Calculated properties

Formula; Space group; System; Method; Result
FrK2F3; P-3m1; +1.2% uniaxial strain along [0001]; LAK; theoretical band gap 5.87 eV
ZrSi3CGe3; Pmm2, No. 25; -; mBEEF; volume 19.3 Å³ per atom
NiCo2Ge2; P3m1; -; PET-OMat-S (machine-learned potential); lowest optical phonon at the zone centre (negative if imaginary) 92.95 cm⁻¹
ZrAsP; P4/nmm, No. 129; -; HSE03; theoretical band gap 0.00 eV